crystal & system & functional & remark & e²qQ/h (⁹¹Zr) [MHz] & asymmetry parameter of the electric-field-gradient (EFG) tensor \\
\hline
baddeleyite (ZrO$_{2}$) & $\mathrm{C_{O}}$–$\mathrm{Nb_{Zr}}$ center, charge -2, spin 1/2, on the O site with 4 Zr at a mean 2.21 Å, about C1 symmetry, nucleus: Zr with 6 O at 2.08 to 2.30 Å and 1 C at 2.15 Å, 3.3 Å from the atom with the most spin & HSE06 & not checked against measurements; the sign means little, as η is near 1 & -21.4 & 0.95 \\